compound & case & theory & remark & result \\
\hline
aqueous cleavage of the Si-O bond of Si(CH3)3-OSi(OH)3 (a cluster model of a silylated oxide or low-k film) by HCl & microsolvated by 3 additional H2O, c(preassociated etchant) = 1 mol/L, direct path without an adduct & LC-ωPBE-D3(BJ)/SMD//B3LYP-D4 & this method missed its lab check; the change with temperature is unreliable & log10 k (Eyring, per bond, k in s⁻¹, 80 °C, 1 M preassociated etchant) -4.0 \\
the aqueous oxidation of the Si-Si bond of Si(SiH3)(OH)2-SiH3 (a cluster model of silicon) by H2SO5 & 3 further explicit waters, etchant at 1 mol/L, its parts already together, one-step oxidation & r2SCAN-D4/SMD//B3LYP-D4 & this method missed its lab check; the change with temperature is unreliable; B3LYP-D4 and ωB97M-V disagree, so the saddle may be misplaced & log10 k (Eyring, per bond, k in s⁻¹, 80 °C, 1 M preassociated etchant) 2.1; log10 k (Eyring, per bond, k in s⁻¹, 130 °C, 1 M preassociated etchant) 2.3 \\
cleavage of the Si-N bond in Si(NH2)3-N(SiH3)2 (Si3N4 cluster model) by aqueous F⁻ in the presence of NH4⁺ & 1 M pre-complexed etchant, +3 explicit H2O, associative route & r2SCAN-D4/SMD//B3LYP-D4 & this method missed its lab check; the change with temperature is unreliable; probably overstates the barrier, as another protonated group would leave first; ωB97M-V's Si-N barriers are far below those from measured etch rates & log10 k (Eyring, per bond, k in s⁻¹, 80 °C, 1 M preassociated etchant) 3.3 \\
H3O⁺-mediated Si–C bond hydrolysis in Si(OSiH3)3–CH3 (low-k SiCOH cluster model) in aqueous solution & 3 more waters included explicitly, 1 mol dm⁻³ etchant, proceeds directly with no adduct & LC-ωPBE-D3(BJ)/SMD//B3LYP-D4 & this method missed its lab check; the change with temperature is unreliable; probably too high, as the hydronium must stay beside the bond & log10 k (Eyring, per bond, k in s⁻¹, 80 °C, 1 M etchant) -18.5; log10 k (Eyring, per bond, k in s⁻¹, 160 °C, 1 M etchant) -14.4 \\
reaction of HF2⁻ with GeH2(GeH3)-H (a germanium cluster model) in water that breaks the Ge–H bond & 3 more waters included explicitly, 1 mol dm⁻³ etchant, proceeds directly with no adduct & LC-ωPBE-D3(BJ)/SMD//B3LYP-D4 & this method missed its lab check; the change with temperature is unreliable; ωB97M-V's barriers for Ge and SiGe are far above those from measured etch rates & log10 k (Eyring, per bond, k in s⁻¹, 80 °C, 1 M etchant) -8.9 \\
Ge–Si oxidation by HO2⁻(aq) in SiGe modeled as the GeH(SiH3)F-SiH3 cluster & 3 additional explicit water molecules, 1 M etchant, stepwise oxidation & LC-ωPBE-D3(BJ)/SMD//B3LYP-D4 & this method missed its lab check; the change with temperature is unreliable; ωB97M-V's barriers for Ge and SiGe are far above those from measured etch rates & log10 k (Eyring, per bond, k in s⁻¹, 80 °C, 1 M etchant) 2.3 \\
water-induced Si–H scission in the Si model cluster Si(SiH3)3-H under aqueous conditions & 3 additional explicit water molecules, pure water, associative mechanism & DLPNO-CCSD(T)/CBS//B3LYP-D4 plus ωB97M-V/SMD solvation & this method missed its lab check; the change with temperature is unreliable & log10 of the Eyring rate constant per bond (s⁻¹) in pure water at 80 °C -12.3; log10 of the Eyring rate constant per bond (s⁻¹) in pure water at 160 °C -9.2 \\
silicon–chlorine bond cleavage in SiCl2(OH)-Cl by HF under aqueous conditions & 3 extra explicit H2O, [etchant] = 1 M, associative pathway & ωB97M-V/C-PCM//B3LYP-D4 & this method missed its lab check; the change with temperature is unreliable & log10 k (Eyring, per bond, k in s⁻¹, 80 °C, 1 M etchant) 4.1 \\